## HfVCSi in R3m
LAK results
magnetization M: 0.21 μB per atom

## chromium(III) oxide chloride, nanosheet, strained +2.4% along both in-plane axes
r2SCAN meta-GGA results
magnetization M: 1.00 μB per atom

## FeCrSi2 in P21, +3% uniaxial strain parallel to [100]
DFT (PBE) results
magnetization M: 0.31 μB per atom

## Cu4CoPtNi2 in P4/mmm
DFT (PBE) results
magnetization M: 0.33 μB per atom

## Co6Al2C in P4/mmm
r2SCAN meta-GGA results
magnetization M: 0.64 μB per atom

## LiMnOF3 in P21
r2SCAN meta-GGA results
magnetization M: 0.50 μB per atom

## Tl2MnF6 in P42/mnm
PBE+U results
magnetization M: 0.48 μB per atom

## CrTaO4 in Pmn21
AM05 results
magnetization M: 0.50 μB per atom